First-principles data

compound, symmetry, theory, remark, result
Sr3VO6, Cmc21, r²SCAN, not an altermagnet, spin polarisation of a current along its best direction 0.00 %; largest altermagnetic splitting 0.00 eV; mean altermagnetic splitting 0.000 eV
Ti2RuO6, P-421m, r2SCAN+U, "not an altermagnet, but too close in energy to one to be ranked", spin polarisation of a current along its best direction 0.00 %; largest altermagnetic splitting 0.00 eV; mean altermagnetic splitting 0.000 eV
NbFeSi, Pnma, r²SCAN, -, spin polarisation of a current along its best direction 2 %; largest altermagnetic splitting 0.43 eV; mean altermagnetic splitting 0.085 eV; lead of the best altermagnetic order over the best other 24.3 meV per magnetic atom
LiNiO2, P21/c, r2SCAN+U, not an altermagnet, spin polarisation of a current along its best direction 0.00 %; largest altermagnetic splitting 0.00 eV; mean altermagnetic splitting 0.000 eV